compound; symmetry; method; colour CIELAB (L*); colour CIELAB (a*); colour CIELAB (b*); colour CIELAB (C*)
CaYPdCu; #38; r2SCAN meta-GGA; 79; 0.00; 6; 6
MgIrGa₅; #123; r2SCAN meta-GGA; 84; -3; 4; 5
Zr4Rh3Ir; I4/mmm; r2SCAN meta-GGA; 70; 10; 6; 11
Ba2SrBi2; P4/mbm; r2SCAN+rVV10; 68; -1; -4; 4
Sc3PtAl3Ge2; P-62m; r2SCAN meta-GGA; 77; -3; 2; 4
TiV₂Fe; #71; r2SCAN meta-GGA; 83; -1; 3; 3
epsilon-NbN; -; r2SCAN meta-GGA; 89; 0.00; 4; 4
Y₂AgSb₄; #115; r2SCAN+rVV10; 71; 4; -2; 4
YScTeSe; R3m; r2SCAN meta-GGA; 64; 8; 13; 16
Ru₂MnSi; #123; r2SCAN meta-GGA; 76; 1; 2; 2
PrAuIn; #189; r2SCAN meta-GGA; 78; 4; 0.00; 4
La2Pd5Pt5; Pmmm; r2SCAN meta-GGA; 82; 0.00; 2; 2
HfTiCSb; #187; r2SCAN meta-GGA; 78; -1; 14; 14
Hf2Cu; C2/m; r2SCAN meta-GGA; 80; 1; 7; 7
Sr₄Cu₂Zn₃; #12; r2SCAN meta-GGA; 82; 2; 5; 5
MnCo₂Zn; #123; r2SCAN meta-GGA; 78; -1; 0.00; 1